DFT results

## hexagonal Fe<sub>6</sub>As<sub>2</sub>P (P-6)
PET-OMat-S (machine-learned potential) results
enthalpy of formation: -0.2 eV per atom

## monoclinic ReMo<sub>2</sub>S<sub>5</sub>Se (Cm), two-dimensional (2D) nanosheet, layer count 1
PBE+D3(BJ) results
enthalpy of formation: -0.6 eV per atom